First-principles data

According to r²SCAN, the (011) surface plane of MnP-type RhSi (outermost layer Si, subsurface Rh) has a tensile surface stress averaged over directions of -0.8 N/m.